Computed values

With ωB97M-V/SMD//B3LYP-D4 with no outer waters, we obtain for the [Sn(C6H5O7)(OH)3]²⁻ dianion in the aqueous phase (octahedral, singlet, ligand bound by 1 alcohol O and 2 carboxyl O, protonated at carboxyl O; ligand, in any protonation state: citrate) a Wiberg bond index (WBI) of the Sn–O(alcohol) bond to the ligand of 0.44, a smallest Wiberg index between tin and a coordinated carboxyl oxygen of 0.35, a maximum bond order (Wiberg) between Sn and a coordinated carboxyl O of 0.36, a lowest Sn–hydroxide bond order (Wiberg) of 0.57 and a largest Sn–O(hydroxo) Wiberg bond index of 0.58.